Computed values

Zr2Nb3N5 (space group No. 166) (in the unit cell of Ru2Nb3N5) was studied in PBEsol, where its density of states within about 0.2 eV of the Fermi level equals 0.386 states/eV per atom.
Within PBE, a 2D slab of MoReS4 (+1% uniaxial strain along the shortest lattice vector, other dimensions fixed) is found to have a density of states within about 0.2 eV of the Fermi level of 0.527 states/eV per atom.
Within PBE, W3Mo4 (space group No. 160) (uniaxial [0001] strain of -0.75%) is found to have a density of states within about 0.2 eV of the Fermi level of 0.547 states/eV per atom.
Hf4PdCd (space group No. 12) (uniaxial [010] strain of -2%) was studied in PBE, where its density of states within about 0.2 eV of the Fermi level equals 0.481 states/eV per atom, its energy relative to the unstrained cell equals 3.016 meV/atom and its uniaxial stress, positive in tension equals -2.576 GPa.
Within r2SCAN, Fe3Mn (space group No. 123) is found to have a density of states within about 0.2 eV of the Fermi level of 0.906 states/eV per atom, a mean Fermi velocity of 3.262 10⁵ m/s, a spin polarisation near the Fermi level of 32.58 % and a largest spin moment on one atom of 2.401 μB.
Li2ScTa (space group Pmm2) was studied in RPBE, where its density of states within about 0.2 eV of the Fermi level equals 0.765 states/eV per atom and its mean Fermi velocity equals 3.185 10⁵ m/s.
Within r2SCAN, SrMn2BiO6 (space group I4mm) (spins alternating (101) planes) is found to have a density of states within about 0.2 eV of the Fermi level of 0.145 states/eV per atom, a spin polarisation near the Fermi level of 99.98 % and a largest spin moment on one atom of 3.095 μB.
Within LDA, rock-salt titanium(III) nitride is found to have a density of states within about 0.2 eV of the Fermi level of 0.389 states/eV per atom, a mean Fermi velocity of 7.496 10⁵ m/s, a shear modulus (Hill average) of 217.6 GPa, a Young's modulus (Hill average) of 534.0 GPa, an elastic constant C11 of 701.3 GPa and an elastic constant C12 of 138.1 GPa. When it is measured, the shear modulus is 192 GPa (cubic), the Young's modulus is 440 GPa, the C11 is 625 GPa (cubic) and the C12 is 165 GPa (cubic).
Within PBEsol, BaY2Zr (space group No. 187) (uniaxial [1-100] strain of -0.5%) is found to have a density of states within about 0.2 eV of the Fermi level of 1.353 states/eV per atom, an energy relative to the unstrained cell of 0.124 meV/atom and a uniaxial stress, positive in tension of -0.232 GPa.
Al2Re (space group No. 164) was studied in RPBE, where its density of states within about 0.2 eV of the Fermi level equals 0.243 states/eV per atom, its mean Fermi velocity equals 7.947 10⁵ m/s, its elastic constant C11 equals 314.8 GPa, its elastic constant C12 equals 109.2 GPa, its elastic constant C13 equals 80.59 GPa and its elastic constant C33 equals 412.4 GPa.
Within PBEsol, CoFe2Ni (space group No. 99) is found to have a density of states within about 0.2 eV of the Fermi level of 1.047 states/eV per atom, a mean Fermi velocity of 2.649 10⁵ m/s, a spin polarisation near the Fermi level of -56.93 % and a largest spin moment on one atom of 2.515 μB.
Within PBEsol, Fe2Pt3Ni3 (space group No. 99) (uniaxial [001] strain of +2%) is found to have a density of states within about 0.2 eV of the Fermi level of 0.846 states/eV per atom, a spin polarisation near the Fermi level of -56.99 % and a largest spin moment on one atom of 3.066 μB.